Ca2 O6 Sn1 Zr1 in R3; r²SCAN; computed E_g^dir (with SOC) 4.93 eV
CaMn(PO4)2 in P-3; r2SCAN+U; electron effective mass in the ab plane 13 m₀; conduction-band effective mass along c 11 m₀
Al4 Ba3 Ga2 in P-6m2; r²SCAN; Ba 5p orbital occupancy per atom 6.0; Ba 5p-band center vs. E_F (occupied states) -13.80 eV; Ga 4s orbital occupancy per atom 1.2; Ga 4s-band center vs. E_F (occupied states) -6.23 eV; Ga 4p orbital occupancy per atom 2.6; Ga 4p-band center vs. E_F (occupied states) -1.94 eV
MnSnTe2 in R-3m; r2SCAN+rVV10; tellurium electric field gradient (V_zz) 5.02 ×10²¹ V/m²; asymmetry parameter η of the Te EFG tensor 0.00
Cs1 P1 S4 Sn1 in Pnma; r2SCAN+rVV10; hole eff. mass (c direction) 0.49 m₀; b-axis hole effective mass 2.1 m₀
Nb2SnC MAX phase in P63/mmc; r²SCAN; width of the hyperbolic frequency range 0.00 eV; average interband contribution to Im(ε) in the 800–2500 nm range 36
Cu1 Eu1 La1 O4 in I4mm; r2SCAN+U; mean Bader charge on lanthanum atoms 2.10 e; mean Bader charge on europium atoms 2.05 e; mean Bader charge on copper atoms 1.05 e; mean Bader charge on oxygen atoms -1.30 e
Hf1 Ir1 Sc1 Zn1 in F-43m; r²SCAN; N(E_F) 0.39 per eV per atom